Calculated properties

tetragonal LaVO4 [I41/amd], +1% biaxial strain in the (100) plane / r2SCAN (remark: doubtful) / hole mass (harmonic mean over directions) 1.548 m_e
LaFeAl2O6 [P4/mmm] / MACE-MPA-0 (machine-learned potential) / bulk modulus 180 GPa
ordered Cd0.5Zn0.5S [P-4m2], (001) in-plane biaxial strain of +0.75% / PBEsol / static dielectric constant 10
K2NiF4-type Sr2ZrO4, at 4 GPa / PBE / volume 15 Å³/atom
Ca2TiNbO6 [P4/mmm] / SevenNet-0 (machine-learned potential) / volume 13 Å³/atom
PbHf3Se8 [Cmmm], +0.75% uniaxial strain along [010] / PBEsol / volume 27 Å³/atom
AlSc2N3 [C2/m] / TPSS (remark: doubtful: it includes the strain energy of another functional's geometry) / energy relative to the C2/m order with 50% unlike pairs -49.25 meV/atom
Sn2Si3Ge5 [I-4m2] / SevenNet-l3i5 (machine-learned potential) / elastic constant C44 28.61 GPa / Poisson's ratio (Hill average) 0.324 / Vickers hardness (empirical estimate) 3.992 GPa / longitudinal speed of sound in a polycrystal 4.689 km/s / transverse speed of sound in a polycrystal 2.391 km/s / elastic Debye temperature 274.3 K